DFT results

PET-OMat-S (machine-learned potential) run on Sc4ZnMgSe8 (No. 216) finished: atomic volume = 24.8 A^3/atom